Calculated properties

Q: What does DFT (PBEsol) give for MgZn3O4 [P3m1] (at 9 GPa)?
A: The direction-averaged hole mass m_h (harmonic mean) is 0.730 mₑ.

Q: What does DFT (LDA) give for orthorhombic HfGeO4 [Cmmm]?
A: The direction-averaged hole mass m_h (harmonic mean) is 1.685 mₑ.